First-principles data

With HSEsol+SOC, we obtain for ordered Cd0.25Hg0.75O (space group Pm) (ε_biax = +2% in the (010) plane, all other strains zero) a calculated direct band gap of 2.051 eV.
Calculations on magnesium metastannate (space group R3c) with DFT (PBEsol) yield a C33 of 262.5 GPa, a C44 of 93.65 GPa, a polycrystalline Poisson's ratio ν (Hill average) of 0.268, a longitudinal wave velocity of the polycrystalline aggregate of 7.099 km s⁻¹, a transverse elastic wave velocity in the polycrystal of 3.998 km s⁻¹ and a Debye temperature (elastic) of 591.9 K.